Within r²SCAN-D4/SMD//B3LYP-D4 with 12 explicit outer waters, the loss of H⁺ from the neutral complex [Co(C2H6O7P2)(H2O)4] to give [Co(C2H5O7P2)(H2O)4]⁻ in water (ligand, in any protonation state: 1-hydroxyethane-1,1-diphosphonate) (remark: the same calculation in ωB97M-V/SMD missed its lab check; the method's mean absolute error on like measurements is 2.6 log units) is found to have a −log K_a at 25 °C of 2.8.
An O atom (bonded to 3 Ga; 3.08 Å from the defect) at interstitial H (charge -1; as a hydroxyl; nearest metals Ga at 2.4 Å, Ga at 2.4 Å, Zn at 2.9 Å, Ga at 2.9 Å and Ga at 3.3 Å) in amorphous Ga-Zn oxide (Ga:Zn = 5:1) was studied in r2SCAN meta-GGA (remark: not checked against measurements; a learned potential made the glass; metals trap two of the electrons, and in HSE06 such forms are almost never as stable as charge +1; without the cell's charged background, about 0.2 eV higher per unit of positive charge; with the core hole its sign may differ), where its initial-state chemical shift of the O 1s binding energy from its mean in the defect-free film equals 0.24 eV and its initial-state O 1s core-level binding energy shift relative to the same atom in the defect-free structure equals 0.45 eV.
Nb-substituted BaTiO3 perovskite (2 Nb replacing Ti, 1 Ba vacancy, 8-f.u. cell) (lowest arrangement found, stress-free, space group Cm, pseudocubic axes a ≤ b ≤ c) was studied in r²SCAN+rVV10 (remark: not checked against measurements; the cell is polar, so this may be a frozen ferroelectric's response; includes local shifts around the defects), where its ionic contribution to the polarization based on formal charges equals 14.9 μC cm⁻².
Within rev-vdW-DF2//r²SCAN+rVV10, the reaction Zn(C2H5)2(g) + NH2* → NH(ZnC2H5)* + C2H6(g) (exchange with a surface group; the two bonds swap partners) at a surface Ga atom on otherwise unpassivated GaN(10-10) surface (a neighbouring N bears H, 1.32 nm² cell) (remark: not checked against measurements; a barrierless path may exist; a higher saddle may lie on the way; the saddle covers only a later part of the step) is found to have an E_a (relative to the path's starting point) of 1.37 eV, a saddle-point energy relative to the separated reactants of -1.27 eV and an E_a,rev (from adsorbed products) of 0.44 eV.